Calculated properties

Task: estimate the PBE+D3(BJ) result for triclinic SnGeSe3S (space group P1, No. 1) (remark: doubtful: it includes the strain energy of another functional's geometry).
Answer: excess enthalpy over a mechanical mixture of I-4 SnGeS4 and I-4 SnGeSe4 2.504 meV atom⁻¹

Q: What does PBEsol give for SnGeSe2S2 (space group C2)?
A: The excess enthalpy over a mechanical mixture of I-4 SnGeS4 and I-4 SnGeSe4 is 2.434 meV atom⁻¹.